* hexagonal CsCdBr<sub>3</sub>, (10-10)-oriented surface, thickness t = 13.2 Å: revTPSS electron affinity (EA) 2.45 eV